Relaxed structures from a DFT study of O3 adsorbed on Ir(211) precovered with 1.8 CH2CHCH2 per nm²

They can include metastable forms and reference structures, such as a clean host or a free molecule. Learned potentials proposed many of the starting structures, and made any amorphous part.

A slab (C6H10Ir72O3), relaxed in rev-vdW-DF2 with the first 36 atoms held:
91
Lattice="10.5678 0 0 -2.1136 10.3543 0 0 0 25" pbc="T T F"
Ir 9.511 0.863 6
Ir 7.397 2.589 6
Ir 5.284 4.314 6
Ir 3.17 6.04 6
Ir 1.057 7.766 6
Ir -1.057 9.492 6
Ir 3.523 0 6.788
Ir 1.409 1.726 6.788
Ir -0.705 3.451 6.788
Ir 7.75 5.177 6.788
Ir 5.636 6.903 6.788
Ir 3.523 8.629 6.788
Ir 5.988 0.863 7.575
Ir 3.875 2.589 7.575
Ir 1.761 4.314 7.575
Ir -0.352 6.04 7.575
Ir 8.102 7.766 7.575
Ir 5.988 9.492 7.575
Ir 0 0 8.363
Ir 8.454 1.726 8.363
Ir 6.341 3.451 8.363
Ir 4.227 5.177 8.363
Ir 2.114 6.903 8.363
Ir 0 8.629 8.363
Ir 2.466 0.863 9.151
Ir 0.352 2.589 9.151
Ir 8.806 4.314 9.151
Ir 6.693 6.04 9.151
Ir 4.579 7.766 9.151
Ir 2.466 9.492 9.151
Ir 7.045 0 9.938
Ir 4.932 1.726 9.938
Ir 2.818 3.451 9.938
Ir 0.705 5.177 9.938
Ir -1.409 6.903 9.938
Ir 7.045 8.629 9.938
Ir 9.495 0.842 10.715
Ir 7.382 2.569 10.709
Ir 5.266 4.295 10.715
Ir 3.154 6.015 10.718
Ir 1.037 7.742 10.715
Ir -1.077 9.47 10.718
Ir 1.397 1.714 11.458
Ir 9.853 3.429 11.458
Ir 7.73 5.162 11.458
Ir 5.627 6.888 11.459
Ir 3.505 8.607 11.46
Ir 1.391 10.333 11.46
Ir 6.009 0.888 12.277
Ir 3.877 2.604 12.272
Ir 1.771 4.322 12.326
Ir -0.346 6.047 12.278
Ir 8.107 7.776 12.325
Ir 6.003 9.497 12.272
Ir 0.006 0.017 13.127
Ir 8.457 1.739 13.117
Ir 6.353 3.457 13.116
Ir 4.243 5.186 13.127
Ir 2.128 6.917 13.113
Ir 0.011 8.646 13.112
Ir 2.448 0.847 13.771
Ir 0.328 2.571 13.773
Ir 8.807 4.315 13.775
Ir 6.68 6.013 13.774
Ir 4.566 7.745 13.771
Ir 2.471 9.499 13.778
Ir 4.864 1.656 14.532
Ir 4.877 10.274 14.532
Ir 2.785 3.394 14.583
Ir 0.666 5.118 14.563
Ir 9.109 6.853 14.563
Ir 6.995 8.585 14.582
O 0.923 5.71 16.387
O -0.931 7.224 16.387
C 7.72 0.276 16.463
C 5.073 2.457 16.456
C 4.025 3.487 16.468
H 4.353 4.533 16.478
C 6.83 9.816 16.473
H 7.786 10.35 16.485
H 7.898 1.351 16.592
H 6.09 2.85 16.58
C 2.655 3.201 16.731
C 6.831 8.415 16.73
O 0.411 6.976 16.836
H 2.377 2.182 17.017
H 5.889 7.934 17.012
H 4.88 1.606 17.13
H 2.024 3.991 17.142
H 7.732 7.958 17.142
H 4.811 10.262 17.131

A slab (C6H10Ir72O3), relaxed in rev-vdW-DF2 with the first 36 atoms held:
91
Lattice="10.5678 0 0 -2.1136 10.3543 0 0 0 25" pbc="T T F"
Ir 9.511 0.863 6
Ir 7.397 2.589 6
Ir 5.284 4.314 6
Ir 3.17 6.04 6
Ir 1.057 7.766 6
Ir -1.057 9.492 6
Ir 3.523 0 6.788
Ir 1.409 1.726 6.788
Ir -0.705 3.451 6.788
Ir 7.75 5.177 6.788
Ir 5.636 6.903 6.788
Ir 3.523 8.629 6.788
Ir 5.988 0.863 7.575
Ir 3.875 2.589 7.575
Ir 1.761 4.314 7.575
Ir -0.352 6.04 7.575
Ir 8.102 7.766 7.575
Ir 5.988 9.492 7.575
Ir 0 0 8.363
Ir 8.454 1.726 8.363
Ir 6.341 3.451 8.363
Ir 4.227 5.177 8.363
Ir 2.114 6.903 8.363
Ir 0 8.629 8.363
Ir 2.466 0.863 9.151
Ir 0.352 2.589 9.151
Ir 8.806 4.314 9.151
Ir 6.693 6.04 9.151
Ir 4.579 7.766 9.151
Ir 2.466 9.492 9.151
Ir 7.045 0 9.938
Ir 4.932 1.726 9.938
Ir 2.818 3.451 9.938
Ir 0.705 5.177 9.938
Ir -1.409 6.903 9.938
Ir 7.045 8.629 9.938
Ir 9.49 0.84 10.703
Ir 7.374 2.574 10.713
Ir 5.267 4.298 10.716
Ir 3.154 6.023 10.719
Ir 1.041 7.744 10.718
Ir -1.068 9.474 10.707
Ir 1.4 1.714 11.443
Ir 9.841 3.432 11.457
Ir 7.733 5.163 11.459
Ir 5.622 6.895 11.459
Ir 3.488 8.621 11.502
Ir 1.42 10.328 11.492
Ir 6.022 0.854 12.295
Ir 3.89 2.601 12.296
Ir 1.786 4.321 12.279
Ir -0.339 6.062 12.313
Ir 8.117 7.779 12.275
Ir 5.997 9.5 12.303
Ir 0.006 0.019 13.108
Ir 8.454 1.742 13.095
Ir 6.33 3.445 13.138
Ir 4.244 5.19 13.118
Ir 2.129 6.899 13.12
Ir 0.001 8.644 13.096
Ir 2.39 0.886 13.738
Ir 0.319 2.574 13.757
Ir 8.792 4.303 13.776
Ir 6.674 6.02 13.766
Ir 4.593 7.773 13.786
Ir 2.443 9.487 13.866
Ir 4.811 1.656 14.564
Ir 2.796 3.427 14.576
Ir 0.639 5.07 14.552
Ir 9.133 6.83 14.556
Ir 7.026 8.574 14.555
Ir 5.007 10.353 14.614
O 2.145 9.61 15.845
O 4.396 0.648 16.18
O 7.344 0.55 16.253
H -0.226 8.483 16.312
H 8.412 10.091 16.303
H 4.003 4.997 16.437
C -0.916 7.638 16.432
C 7.701 9.265 16.435
C 3.512 4.022 16.52
C 1.231 5.151 16.572
C 8.253 7.951 16.61
C 2.099 3.972 16.667
H 1.745 6.111 16.734
H 4.114 3.237 16.985
H 6.822 9.525 17.03
H 1.647 3.055 17.06
H -0.531 6.849 17.08
H 7.625 7.197 17.091
H 0.315 5.061 17.17

A slab (C6H10Ir72O3), relaxed in rev-vdW-DF2 with the first 36 atoms held:
91
Lattice="10.5678 0 0 -2.1136 10.3543 0 0 0 25" pbc="T T F"
Ir 9.511 0.863 6
Ir 7.397 2.589 6
Ir 5.284 4.314 6
Ir 3.17 6.04 6
Ir 1.057 7.766 6
Ir -1.057 9.492 6
Ir 3.523 0 6.788
Ir 1.409 1.726 6.788
Ir -0.705 3.451 6.788
Ir 7.75 5.177 6.788
Ir 5.636 6.903 6.788
Ir 3.523 8.629 6.788
Ir 5.988 0.863 7.575
Ir 3.875 2.589 7.575
Ir 1.761 4.314 7.575
Ir -0.352 6.04 7.575
Ir 8.102 7.766 7.575
Ir 5.988 9.492 7.575
Ir 0 0 8.363
Ir 8.454 1.726 8.363
Ir 6.341 3.451 8.363
Ir 4.227 5.177 8.363
Ir 2.114 6.903 8.363
Ir 0 8.629 8.363
Ir 2.466 0.863 9.151
Ir 0.352 2.589 9.151
Ir 8.806 4.314 9.151
Ir 6.693 6.04 9.151
Ir 4.579 7.766 9.151
Ir 2.466 9.492 9.151
Ir 7.045 0 9.938
Ir 4.932 1.726 9.938
Ir 2.818 3.451 9.938
Ir 0.705 5.177 9.938
Ir -1.409 6.903 9.938
Ir 7.045 8.629 9.938
Ir 9.493 0.839 10.72
Ir 7.378 2.564 10.72
Ir 5.265 4.293 10.714
Ir 3.154 6.02 10.714
Ir 1.039 7.748 10.711
Ir -1.075 9.473 10.714
Ir 1.398 1.715 11.457
Ir 9.844 3.43 11.461
Ir 7.734 5.158 11.458
Ir 5.619 6.891 11.461
Ir 3.51 8.613 11.461
Ir 1.395 10.338 11.457
Ir 5.999 0.864 12.299
Ir 3.882 2.599 12.307
Ir 1.779 4.325 12.28
Ir -0.323 6.05 12.296
Ir 8.104 7.786 12.271
Ir 6.002 9.493 12.318
Ir 0.021 0.016 13.13
Ir 8.463 1.73 13.124
Ir 6.344 3.457 13.127
Ir 4.239 5.198 13.121
Ir 2.119 6.915 13.116
Ir 0.006 8.643 13.119
Ir 2.46 0.856 13.772
Ir 0.333 2.575 13.767
Ir 8.794 4.312 13.78
Ir 6.682 6.016 13.766
Ir 4.554 7.77 13.773
Ir 2.44 9.473 13.773
Ir 9.086 6.844 14.53
Ir 4.878 1.7 14.571
Ir 2.786 3.398 14.557
Ir 0.636 5.122 14.553
Ir 7.013 8.564 14.576
Ir 4.897 10.294 14.566
H 3.954 5.041 16.353
H 1.925 6.53 16.443
C -1.309 7.693 16.444
O 7.004 0.284 16.466
O 5.032 1.633 16.494
C 3.322 4.15 16.458
C 1.262 5.655 16.486
C 8.162 8.673 16.486
C 1.909 4.365 16.612
H -0.308 8.13 16.557
H 8.428 9.733 16.566
C 6.812 8.281 16.712
H 6.605 7.232 16.947
H 3.772 3.343 17.043
H 1.318 3.555 17.047
H 0.388 5.801 17.125
H 9.106 6.84 17.125
H 6.108 9.003 17.126
O 5.802 0.635 17.179

A slab (C6H10Ir72O3), relaxed in rev-vdW-DF2 with the first 36 atoms held:
91
Lattice="10.5678 0 0 -2.1136 10.3543 0 0 0 25" pbc="T T F"
Ir 9.511 0.863 6
Ir 7.397 2.589 6
Ir 5.284 4.314 6
Ir 3.17 6.04 6
Ir 1.057 7.766 6
Ir -1.057 9.492 6
Ir 3.523 0 6.788
Ir 1.409 1.726 6.788
Ir -0.705 3.451 6.788
Ir 7.75 5.177 6.788
Ir 5.636 6.903 6.788
Ir 3.523 8.629 6.788
Ir 5.988 0.863 7.575
Ir 3.875 2.589 7.575
Ir 1.761 4.314 7.575
Ir -0.352 6.04 7.575
Ir 8.102 7.766 7.575
Ir 5.988 9.492 7.575
Ir 0 0 8.363
Ir 8.454 1.726 8.363
Ir 6.341 3.451 8.363
Ir 4.227 5.177 8.363
Ir 2.114 6.903 8.363
Ir 0 8.629 8.363
Ir 2.466 0.863 9.151
Ir 0.352 2.589 9.151
Ir 8.806 4.314 9.151
Ir 6.693 6.04 9.151
Ir 4.579 7.766 9.151
Ir 2.466 9.492 9.151
Ir 7.045 0 9.938
Ir 4.932 1.726 9.938
Ir 2.818 3.451 9.938
Ir 0.705 5.177 9.938
Ir -1.409 6.903 9.938
Ir 7.045 8.629 9.938
Ir 9.496 0.845 10.712
Ir 7.383 2.572 10.709
Ir 5.266 4.296 10.713
Ir 3.151 6.015 10.719
Ir 1.037 7.736 10.716
Ir -1.081 9.469 10.717
Ir 1.394 1.72 11.458
Ir 9.853 3.441 11.462
Ir 7.739 5.166 11.462
Ir 5.629 6.887 11.458
Ir 3.509 8.61 11.454
Ir 1.385 10.326 11.46
Ir 6.006 0.888 12.268
Ir 3.882 2.602 12.267
Ir 1.764 4.32 12.334
Ir -0.347 6.052 12.333
Ir 8.105 7.776 12.324
Ir 5.997 9.497 12.261
Ir 0.004 0.01 13.122
Ir 8.461 1.735 13.117
Ir 6.346 3.461 13.111
Ir 4.238 5.186 13.125
Ir 2.126 6.913 13.107
Ir 0.006 8.64 13.104
Ir 2.446 0.838 13.763
Ir 0.323 2.566 13.768
Ir 8.8 4.314 13.773
Ir 6.689 6.015 13.776
Ir 4.548 7.742 13.762
Ir 2.472 9.49 13.774
Ir 4.87 1.65 14.521
Ir 4.874 10.282 14.521
Ir 2.805 3.356 14.569
Ir 0.72 5.132 14.6
Ir 9.089 6.884 14.616
Ir 6.947 8.603 14.577
O 1.351 5.903 16.312
O -1.101 7.339 16.25
C 7.748 0.306 16.438
C 5.105 2.497 16.425
H 7.998 1.371 16.532
H 6.091 2.974 16.502
C 3.969 3.434 16.49
C 6.8 9.759 16.492
H 4.187 4.504 16.587
O 0.363 4.937 16.574
H 7.793 10.215 16.577
C 2.639 2.979 16.692
C 6.662 8.361 16.712
H 2.48 1.915 16.896
H 5.67 7.961 16.94
H 6.928 0.018 17.116
H 5.014 1.639 17.111
H 1.883 3.653 17.098
H 7.507 7.806 17.123

A slab (C6H10Ir72O3), relaxed in rev-vdW-DF2 with the first 36 atoms held:
91
Lattice="10.5678 0 0 -2.1136 10.3543 0 0 0 25" pbc="T T F"
Ir 9.511 0.863 6
Ir 7.397 2.589 6
Ir 5.284 4.314 6
Ir 3.17 6.04 6
Ir 1.057 7.766 6
Ir -1.057 9.492 6
Ir 3.523 0 6.788
Ir 1.409 1.726 6.788
Ir -0.705 3.451 6.788
Ir 7.75 5.177 6.788
Ir 5.636 6.903 6.788
Ir 3.523 8.629 6.788
Ir 5.988 0.863 7.575
Ir 3.875 2.589 7.575
Ir 1.761 4.314 7.575
Ir -0.352 6.04 7.575
Ir 8.102 7.766 7.575
Ir 5.988 9.492 7.575
Ir 0 0 8.363
Ir 8.454 1.726 8.363
Ir 6.341 3.451 8.363
Ir 4.227 5.177 8.363
Ir 2.114 6.903 8.363
Ir 0 8.629 8.363
Ir 2.466 0.863 9.151
Ir 0.352 2.589 9.151
Ir 8.806 4.314 9.151
Ir 6.693 6.04 9.151
Ir 4.579 7.766 9.151
Ir 2.466 9.492 9.151
Ir 7.045 0 9.938
Ir 4.932 1.726 9.938
Ir 2.818 3.451 9.938
Ir 0.705 5.177 9.938
Ir -1.409 6.903 9.938
Ir 7.045 8.629 9.938
Ir 9.489 0.847 10.715
Ir 7.383 2.569 10.715
Ir 5.266 4.298 10.717
Ir 3.152 6.02 10.722
Ir 1.048 7.747 10.706
Ir -1.074 9.469 10.704
Ir 1.401 10.341 11.442
Ir 1.387 1.706 11.461
Ir 9.854 3.435 11.459
Ir 7.734 5.166 11.455
Ir 5.604 6.896 11.499
Ir 3.538 8.605 11.492
Ir 6.007 0.878 12.301
Ir 3.889 2.606 12.279
Ir 1.771 4.32 12.332
Ir -0.329 6.047 12.265
Ir 8.104 7.789 12.283
Ir 6.023 9.478 12.299
Ir 0.004 0.009 13.1
Ir 8.447 1.717 13.145
Ir 6.356 3.461 13.116
Ir 4.241 5.184 13.104
Ir 2.115 6.921 13.109
Ir 0.007 8.638 13.107
Ir 2.392 9.502 13.741
Ir 2.446 0.854 13.764
Ir 0.34 2.551 13.776
Ir 8.78 4.283 13.759
Ir 6.714 6.054 13.782
Ir 4.561 7.758 13.869
Ir 9.146 6.792 14.514
Ir 4.9 1.657 14.557
Ir 2.789 3.409 14.557
Ir 0.64 5.111 14.579
Ir 7.149 8.62 14.629
Ir 4.817 10.284 14.568
O 4.287 7.883 15.849
H 4.428 4.834 16.19
O 4.442 9.27 16.19
O 7.453 9.091 16.275
H 6.207 3.083 16.423
C 3.636 4.096 16.371
C -0.617 7.148 16.421
C 5.441 2.3 16.491
C 0.497 6.186 16.518
H -0.321 8.202 16.493
C 4.07 2.736 16.604
C 0.248 4.792 16.684
H 1.507 6.582 16.682
H -0.783 4.462 16.841
H 2.85 4.474 17.029
H 5.731 1.438 17.101
H 3.366 2.054 17.088
H 0.994 4.146 17.146
H 9.098 6.931 17.085

A slab (C6H10Ir72O3), relaxed in rev-vdW-DF2 with the first 36 atoms held:
91
Lattice="10.5678 0 0 -2.1136 10.3543 0 0 0 25" pbc="T T F"
Ir 9.511 0.863 6
Ir 7.397 2.589 6
Ir 5.284 4.314 6
Ir 3.17 6.04 6
Ir 1.057 7.766 6
Ir -1.057 9.492 6
Ir 3.523 0 6.788
Ir 1.409 1.726 6.788
Ir -0.705 3.451 6.788
Ir 7.75 5.177 6.788
Ir 5.636 6.903 6.788
Ir 3.523 8.629 6.788
Ir 5.988 0.863 7.575
Ir 3.875 2.589 7.575
Ir 1.761 4.314 7.575
Ir -0.352 6.04 7.575
Ir 8.102 7.766 7.575
Ir 5.988 9.492 7.575
Ir 0 0 8.363
Ir 8.454 1.726 8.363
Ir 6.341 3.451 8.363
Ir 4.227 5.177 8.363
Ir 2.114 6.903 8.363
Ir 0 8.629 8.363
Ir 2.466 0.863 9.151
Ir 0.352 2.589 9.151
Ir 8.806 4.314 9.151
Ir 6.693 6.04 9.151
Ir 4.579 7.766 9.151
Ir 2.466 9.492 9.151
Ir 7.045 0 9.938
Ir 4.932 1.726 9.938
Ir 2.818 3.451 9.938
Ir 0.705 5.177 9.938
Ir -1.409 6.903 9.938
Ir 7.045 8.629 9.938
Ir 9.492 0.839 10.711
Ir 7.376 2.573 10.715
Ir 5.268 4.297 10.715
Ir 3.154 6.023 10.718
Ir 1.04 7.748 10.714
Ir -1.07 9.475 10.707
Ir 1.403 1.717 11.442
Ir 9.838 3.429 11.459
Ir 7.735 5.164 11.456
Ir 5.617 6.896 11.461
Ir 3.495 8.622 11.503
Ir 1.42 10.326 11.493
Ir 6.025 0.855 12.296
Ir 3.893 2.602 12.299
Ir 1.778 4.325 12.279
Ir -0.32 6.048 12.299
Ir 8.11 7.778 12.263
Ir 5.997 9.493 12.314
Ir 0.009 0.014 13.118
Ir 8.459 1.741 13.098
Ir 6.333 3.447 13.139
Ir 4.243 5.186 13.123
Ir 2.122 6.904 13.11
Ir -0.003 8.643 13.098
Ir 2.391 0.879 13.741
Ir 0.327 2.575 13.762
Ir 8.794 4.313 13.778
Ir 6.672 6.011 13.765
Ir 4.574 7.765 13.783
Ir 2.451 9.491 13.869
Ir 9.093 6.839 14.527
Ir 7.117 0.002 14.61
Ir 4.817 1.663 14.565
Ir 2.787 3.398 14.564
Ir 0.639 5.112 14.553
Ir 7.045 8.54 14.573
O 2.175 9.619 15.852
O 7.441 0.517 16.244
O 4.424 0.654 16.188
H 4.004 4.918 16.435
C -1.264 7.738 16.416
C 3.344 4.046 16.506
C 1.303 5.587 16.493
H 1.978 6.454 16.462
H -0.272 8.206 16.485
C 8.178 8.688 16.479
C 1.935 4.287 16.63
H 8.408 9.755 16.568
C 6.845 8.247 16.714
H 1.319 3.482 17.043
H 6.677 7.192 16.952
H 3.756 3.205 17.073
H 0.429 5.745 17.132
H -1.368 6.897 17.121
H 6.117 8.95 17.119

A slab (C6H10Ir72O3), relaxed in rev-vdW-DF2 with the first 36 atoms held:
91
Lattice="10.5678 0 0 -2.1136 10.3543 0 0 0 27.5" pbc="T T F"
Ir 9.511 0.863 6
Ir 7.397 2.589 6
Ir 5.284 4.314 6
Ir 3.17 6.04 6
Ir 1.057 7.766 6
Ir -1.057 9.492 6
Ir 3.523 0 6.788
Ir 1.409 1.726 6.788
Ir -0.705 3.451 6.788
Ir 7.75 5.177 6.788
Ir 5.636 6.903 6.788
Ir 3.523 8.629 6.788
Ir 5.988 0.863 7.575
Ir 3.875 2.589 7.575
Ir 1.761 4.314 7.575
Ir -0.352 6.04 7.575
Ir 8.102 7.766 7.575
Ir 5.988 9.492 7.575
Ir 0 0 8.363
Ir 8.454 1.726 8.363
Ir 6.341 3.451 8.363
Ir 4.227 5.177 8.363
Ir 2.114 6.903 8.363
Ir 0 8.629 8.363
Ir 2.466 0.863 9.151
Ir 0.352 2.589 9.151
Ir 8.806 4.314 9.151
Ir 6.693 6.04 9.151
Ir 4.579 7.766 9.151
Ir 2.466 9.492 9.151
Ir 7.045 0 9.938
Ir 4.932 1.726 9.938
Ir 2.818 3.451 9.938
Ir 0.705 5.177 9.938
Ir -1.409 6.903 9.938
Ir 7.045 8.629 9.938
Ir 9.498 0.839 10.714
Ir 7.381 2.568 10.72
Ir 5.263 4.297 10.714
Ir 3.157 6.016 10.714
Ir 1.04 7.745 10.721
Ir -1.078 9.474 10.714
Ir 1.395 1.709 11.454
Ir 9.845 3.428 11.458
Ir 7.73 5.155 11.458
Ir 5.622 6.886 11.453
Ir 3.504 8.605 11.459
Ir 1.39 10.332 11.458
Ir 5.998 0.874 12.278
Ir 3.9 2.586 12.284
Ir 1.753 4.34 12.285
Ir -0.343 6.052 12.279
Ir 8.128 7.763 12.284
Ir 5.98 9.516 12.284
Ir 0.011 0.013 13.142
Ir 8.462 1.729 13.124
Ir 6.342 3.46 13.124
Ir 4.238 5.191 13.142
Ir 2.121 6.906 13.126
Ir 0.002 8.637 13.126
Ir 2.449 0.849 13.777
Ir 0.342 2.569 13.777
Ir 8.794 4.299 13.767
Ir 6.675 6.026 13.777
Ir 4.569 7.747 13.777
Ir 2.455 9.478 13.768
Ir 2.761 3.381 14.494
Ir 6.988 8.559 14.493
Ir 4.856 1.683 14.556
Ir 0.672 5.088 14.558
Ir 9.08 6.854 14.556
Ir 4.905 10.273 14.557
H 8.173 1.548 16.389
H 6.218 3.141 16.385
H 1.808 6.669 16.419
H -0.153 8.278 16.413
C 7.497 0.689 16.465
C 5.513 2.305 16.464
C 1.121 5.817 16.488
C -0.856 7.439 16.482
C 6.087 0.984 16.601
C -0.289 6.115 16.613
H 5.457 0.212 17.051
H 4.647 2.518 17.098
H 1.487 4.999 17.117
H -0.916 5.337 17.057
H 8.837 7.646 17.108
H 5.766 10.238 17.099
O 8.026 3.163 18.643
O -0.694 4.149 19.364
O 8.821 3.441 19.635
